DFT results

1. ferroelectric Pca2_1 Hf₀.₅Zr₀.₅O₂(001) film sandwiched between Pt(110) electrodes under short-circuit conditions, 8 cation planes thick, ordered alloy, fcc Pt strained to fit the film, abrupt single-domain model, polarization counted from cubic fluorite, polarized from bottom to top, with one O vacancy in the outermost layer at the bottom interface, one per 79 Å², neutral cell, planes counted from the interface that the polarization points away from: r2SCAN+rVV10 (remark: not checked against measurements; the electrode is strained by up to 5.7%; an electrode reconstructed) defect-induced band shift in cation layer 1 with respect to the Fermi level -0.02 eV, defect-induced band shift in cation layer 2 with respect to the Fermi level -0.07 eV, defect-induced band shift in cation layer 3 with respect to the Fermi level -0.06 eV, defect-induced band shift in cation layer 4 with respect to the Fermi level -0.04 eV, defect-induced band shift in cation layer 5 with respect to the Fermi level -0.03 eV, defect-induced band shift in cation layer 6 with respect to the Fermi level -0.01 eV